## amorphous SiO2 with 4.1×10¹⁴ OH/cm², reaction O-H* + Ru(acac)2(CO)2 → O-Ru(acac)(CO)2* + Hacac (Ru(acac)2(CO)2 = bis(acetylacetonato)dicarbonylruthenium) at a full inhibitor layer of (dimethylamino)trimethylsilane (bound by SiMe3(NMe2) + H* → SiC3H9* + C2H7N; 2.8 per nm²), lateral cell area: 1.45 nm²
ωB97M-V//r2SCAN+rVV10 results
remark: not checked against measurements; from a constrained structure, not a true saddle; one patch of a glass that a learned potential made; the slab has a lower form
transition-state energy referenced to the reactants at infinite separation: 2.79 eV
energy barrier with respect to the adsorbed state: 3.73 eV
transition-state energy difference between the inhibited and uninhibited surfaces (inhibited − uninhibited, each at its best site): 3.02 eV

## clean Si(111)-2×2 with adatoms, band of the scissor of SiH2 bonded to C and Si (one mode per cell) at the reacting site after the step SiH3CH3(g) → SiH2CH3* + H* (at an adatom and the nearest rest atom (bare Si and bare Si)), lateral cell size 1.5 nm²
rev-vdW-DF2 results
remark: the product may have lower forms
ω_harm: 899 cm^-1

## OH-terminated α-Al2O3(0001) with a bridging-OH coverage of 15.3 per nm², reaction O-H* + SiH2I2 → O-SiH2I* + HI (first ligand exchange), 1.37 nm² slab cell
r2SCAN+rVV10 results
product-state bond length of the newly formed Si–O bond: 1.60 Å

## C2H2 adsorbed on Si-terminated C49-TiSi2(021) (axes a < c < b)
rev-vdW-DF2 results
remark: this method missed its lab check on binding energies
Gibbs adsorption energy within the harmonic approximation at 200 °C and 10 Pa: -1.12 eV
Gibbs adsorption energy within the harmonic approximation at 300 °C and 10 Pa: -0.86 eV
Gibbs adsorption energy within the harmonic approximation at 400 °C and 10 Pa: -0.60 eV

## monoclinic ZrO2, rhenium substitutional on zirconium, total magnetic moment 0 μB for q = -3 and 1 μB for q = -4, metastable configuration at q = -3
HSE results
remark: one charge is never the lowest (negative U); a lower electronic state was found; the host also self-traps holes; such values missed their lab check
luminescence band width at 0 K for capture of a hole by the defect with charge -4: 0.49 eV

## otherwise bare InP(001)(2×4) mixed-dimer surface, reaction C2H5* → H* + C2H4(g) (β-hydride elimination; the group's β H atom goes to a surface P atom that is bonded to its site) at the two atoms of one dimer (In-C2H5 and bare P), 2.77 nm² slab cell
transition-state theory on RPBE//r2SCAN+rVV10 results
remark: not checked against measurements
decadic logarithm of the kinetic constant for passing over the barrier, k in s⁻¹, at 400 °C: 4.1
decadic logarithm of the kinetic constant for passing over the barrier, k in s⁻¹, at 550 °C: 5.6
decadic logarithm of the kinetic constant for passing over the barrier, k in s⁻¹, at 700 °C: 6.7

## the gas-phase dissociation Ni(CO)(CNMe) → Ni(CNMe) + CO, CNMe: methyl isocyanide
B2GP-PLYP-D3(BJ)//ωB97X-D3(BJ) results
remark: not checked against measurements
bond dissociation energy at 0 K: 2.47 eV

## Cl on O's site in amorphous In-Ga-Zn oxide (In:Ga:Zn = 5:1:6)
HISS results
remark: a learned potential made the glass; not checked against measurements; some sites trap no further electrons; some of its traps are shallow in r2SCAN, and may ionise in a larger cell
site-to-site variation (standard deviation) of the +1/-1 defect level: 0.42 eV

## SiHF2* → SiF2* + H* on Co/Si-terminated CoSi2(110)
r2SCAN+rVV10//rev-vdW-DF2 results
remark: the same calculation in rev-vdW-DF2 missed its lab check
activation energy from the adsorbed reactant: 0.11 eV

## SiHCl adsorbed on the NiSi (010) facet terminated by nickel and silicon (b axis shortest, c axis longest)
rev-vdW-DF2 results
minimum Si(ads)-Si(surf) bond distance: 2.29 Å
nearest-neighbour Si_ads–Ni_surf distance: 2.52 Å
nearest-neighbour H_ads–Ni_surf distance: 1.69 Å
Si-H bond length of the adsorbed species: 1.60 Å
Si-Cl bond length of the adsorbed species: 2.08 Å

## interstitial H in amorphous Ga-Zn oxide (Ga:Zn = 5:1), 174-atom sample no. 1
HSE06 (relaxed in HSE06) + transition-state theory with r2SCAN prefactors results
remark: a learned potential made the glass; the activation energy is too high, to judge by measurements
log10 of the defect diffusion coefficient in cm²/s at 100 °C, with the Fermi level at the CBM and trapping at charge -1: -19.9
log10 of the defect diffusion coefficient in cm²/s at 200 °C, with the Fermi level at the CBM and trapping at charge -1: -16.1
log10 of the defect diffusion coefficient in cm²/s at 300 °C, with the Fermi level at the CBM and trapping at charge -1: -13.5
log10 of the defect diffusion coefficient in cm²/s at 400 °C, with the Fermi level at the CBM and trapping at charge -1: -11.7

## gas-phase dissociation AlMe(NEtMe)⁺ → Al(NEtMe) + CH3⁺
ωB97M-V//ωB97X-D3(BJ) results
remark: not checked against measurements
ΔE of dissociation at 0 K: 5.55 eV

## asymmetric 22.6° grain boundary (13 -11 3)/(7 13 -9) (Σ13) in CsCl-type RuAl
r²SCAN results
remark: not checked against measurements
GBE: 1.53 J/m²

## the aqueous equilibrium [Sn(OH)6]²⁻ + H4SiO4 ⇌ [Sn(H3SiO4)(OH)5]²⁻ + H2O, ligand, in any protonation state: silicate
LC-ωPBE-D3(BJ)/SMD//B3LYP-D4 with no outer waters results
remark: not checked against measurements, and ωB97M-V/SMD's mean absolute error on binding constants is 8.1 log units
log K at 25 °C: 6.3

## adsorbed-state conversion of Hf(NH)Cl into Hf(HCl)N on (100)-oriented HfN with hafnium/nitrogen surface termination
RPBE//rev-vdW-DF2 results
remark: the program warned about an electronic state; probably too high; no saddle, and the path may rise further; a reactant or product has no intact minimum
maximum energy along the proposed reaction path, relative to the adsorbed reactant: 2.98 eV

## a-InGaZnO4 with OH coverage of 6.9 nm⁻², C atom (in CO; bonded to O, and to O and In of the surface) of reacted CO (turned into CHO2 (with OH from the slab, on In and Zn)), θ = 0.86 nm⁻²
r2SCAN on r2SCAN+rVV10 geometries results
remark: one small patch, and a learned potential made the glass; the surface is metastable, as it has a lower form; other products may be lower; less sure, as electrons probably drifted into a level that the hole pulls down
Bader charge on C in the core-hole state, including the charge of the hole: 0.46 e
adsorbate Bader electron gain in the core-hole state (overstates charge transfer): 1.10

## non-crystalline In–Ga–Zn oxide with [In]:[Ga]:[Zn] = 10:1:1, O atom (bonded to 3 In and 1 Ga at 1.98 to 2.58 Å), quenched, defect-free, sample ID 3
LAK on r2SCAN geometries results
remark: such values missed their lab check; a learned potential made the glass; the sign means little, as η is near 1
NQCC C_Q for ¹⁷O: 2.94 MHz

## a-Si3N4 surface bearing 4.3 NH2 groups and 4.3 NH groups per nm², reaction N-H* + Hf(MeCp)2Me(OMe) → N-Hf(MeCp)2Me* + MeOH (Hf(MeCp)2Me(OMe) = methoxo(methyl)bis(methylcyclopentadienyl)hafnium) at a full inhibitor layer of acetic acid (bound by AcOH + NH2* → C2H3O2* + NH3; 4.3 per nm²), 10 Pa gas pressure, 1.16 nm² cell
transition-state theory on optB88-vdW//r2SCAN+rVV10 results
remark: not checked against measurements; a spectator ligand has slipped on or left its metal; its edge-sharing tetrahedra may be unusually reactive; one patch of a glass that a learned potential made; the slab has a lower form; with estimated vibrations
Arrhenius activation energy at 250 °C, relative to the adsorbed state: 2.36 eV
log10 of the surface reaction rate constant relative to the adsorbed state, k in s⁻¹, T = 250 °C: -12.9
log10 of the back-reaction rate constant in s⁻¹ at 250 °C: 10.0
activation energy from the local Arrhenius slope for gaseous product desorption at 250 °C: 0.71 eV
base-10 logarithm of the product desorption rate constant in s⁻¹ at 250 °C: 11.9
lg of the reactive collision probability at the surface at 250 °C: -22.1

## pristine Cu(111), Cl atom (bonded to 3 Cu of the surface) of reacted SiHCl3 (split into Cl2HSi (on Cu) and Cl (on Cu)), θ = 1.14 nm⁻²
PBEsol ΔSCF on r2SCAN+rVV10 geometries results
remark: its lab check passed, but had no case like this; other products may be lower
Cl 2p3/2 BE (vs. EF, one-point calibration to experiment): 198.30 eV

## non-crystalline In–Ga–Zn oxide with [In]:[Ga]:[Zn] = 1:1:2, Ga atom (bonded to 5 O; 3.65 Å from the defect) at interstitial H (charge -1; as a hydroxyl; nearest metals Zn at 2.4 Å, Zn at 2.4 Å, Zn at 2.5 Å, Ga at 2.8 Å and In at 3.0 Å)
HSE06 on r2SCAN geometries results
remark: such values missed their lab check; a learned potential made the glass; it may ionize in a larger cell; metals trap two of the electrons, and in HSE06 such forms are almost never as stable as charge +1
nuclear quadrupole coupling constant C_Q of ⁷¹Ga: -17.7 MHz

## polar orthorhombic (Pca21) ZrO2 with Sc on 12.5% of the cation sites and Ta on 12.5% of the cation sites, stress-free, one quasi-random Zr24Sc4Ta4O64 cell, uniform polarization reversal through the tetragonal structure
LDA results
remark: not checked against measurements
switching barrier Eb: 49.6 meV per formula unit
reaction energy of polarization switching, E_final − E_initial, without dopant rearrangement: -0.5 meV per formula unit
half of the polarisation reversal 2P_s along the c-axis: 57.3 μC/cm2

## gas-phase reaction AsH2(NEt2) → AsH2 + NEt2
a collision-limit estimate on r2SCAN-D4//PBE0-D3(BJ) results
remark: not checked against measurements
common logarithm of an upper bound on the high-pressure-limit rate constant in s⁻¹ at 200 °C: -2.4
common logarithm of an upper bound on the high-pressure-limit rate constant in s⁻¹ at 300 °C: 1.2
common logarithm of an upper bound on the high-pressure-limit rate constant in s⁻¹ at 400 °C: 3.8

## pair of neutral F and Ge atoms in vacuum, lowest electronic state found, unrestricted calculation
scalar-relativistic r2SCAN results
total spin squared ⟨S²⟩ at an interatomic distance of 0.45 Å: 0.75
total spin squared ⟨S²⟩ at an interatomic distance of 0.5 Å: 3.75
total spin squared ⟨S²⟩ at an interatomic distance of 0.6 Å: 3.75
total spin squared ⟨S²⟩ at an interatomic distance of 0.7 Å: 3.75
total spin squared ⟨S²⟩ at an interatomic distance of 0.8 Å: 0.76
total spin squared ⟨S²⟩ at an interatomic distance of 0.9 Å: 0.76

## N2_ads → 2 N_ads on MoSi2(112) (tetragonal, Si-terminated, N precoverage 9.7 nm⁻²), simulation cell of 1.24 nm² in the surface plane
harmonic transition-state theory on r2SCAN+rVV10//rev-vdW-DF2 results
remark: the same calculation in rev-vdW-DF2 missed its lab check on clean surfaces' barriers; the layer has a lower arrangement that the search missed; the surface itself rearranges; may include a further rebuilding of the surface
base-10 logarithm of the reaction probability per incident gas molecule at 300 °C, if not blocked by the layer: -7.5

## the aqueous cleavage of the As-O bond of As(OH)2-OAs(OH)2 (a cluster model of the native oxide of a III-V compound of As) by acid hydrolysis with H3O⁺, 3 further explicit waters, etchant at 1 mol/L, associative path
ωB97M-V/C-PCM//B3LYP-D4 results
remark: this method missed its lab check; the change with temperature is unreliable; probably too high, as the hydronium must stay beside the bond
log10 k (Eyring, per bond, k in s⁻¹, 80 °C, 1 M etchant): -0.9
log10 k (Eyring, per bond, k in s⁻¹, 160 °C, 1 M etchant): 0.0

## CH3CCN(CH3)CH3* fragmentation step giving N(CH3)2* + CH3CC* on a NiAl(110) slab with an Al/Ni mixed termination
rev-vdW-DF2 results
remark: not checked against measurements
reaction energy E_rxn, non-interacting separate adsorbates: 0.06 eV

## gaseous CH3Br, 10 Pa in 100 Pa of N2
unimolecular rate theory on PBE0-D3(BJ) results
remark: the same calculation in ωB97M-V missed its lab check on main-group rates
log10(k_max / s⁻¹) for total one-step unimolecular decomposition at 100 °C, with k_max an upper bound: -27.6
log10(k_max / s⁻¹) for total one-step unimolecular decomposition at 200 °C, with k_max an upper bound: -19.3
log10(k_max / s⁻¹) for total one-step unimolecular decomposition at 300 °C, with k_max an upper bound: -13.9
log10(k_max / s⁻¹) for total one-step unimolecular decomposition at 400 °C, with k_max an upper bound: -10.1

## gaseous Co(tmeda), name: (tetramethylethylenediamine)cobalt
ωB97M-V//ωB97X-D3(BJ) results
remark: not checked against measurements; a ground state's spin is unsure
adiabatic ionization energy: 4.28 eV
adiabatic electron affinity for forming the anion as weakly bound fragments: 0.16 eV

## the gas-phase ion-pair formation e⁻ + LaMe2(OH) → LaMe2⁺ + OH⁻ + e⁻
ωB97M-V//ωB97X-D3(BJ) results
remark: not checked against measurements
thermochemical onset at 0 K: 8.80 eV

## AlB2-type ZrB2
r2SCAN+rVV10//rev-vdW-DF2 results
remark: not checked against measurements
ΔHf(298 K), harmonic approximation: -1.098 eV atom⁻¹

## pair of neutral Ca and Zr atoms in vacuum, lowest-energy state found, zero impact parameter, as a function of c.m. collision energy
scalar-relativistic Hartree-Fock results
remark: not checked against measurements
r_min at 1 eV: 2.487 Å
r_min at 3 eV: 2.140 Å
r_min at 10 eV: 1.735 Å
r_min at 30 eV: 1.409 Å
r_min at 100 eV: 1.081 Å
r_min at 300 eV: 0.820 Å

## the reaction AlH(N(CH3)2)2* → AlH(N(CH3)2)* + N(CH3)2* on Al-terminated Al3Ta(110)
rev-vdW-DF2 results
remark: this method puts whole depositions too far uphill
reaction energy E_rxn, non-interacting separate adsorbates: 0.51 eV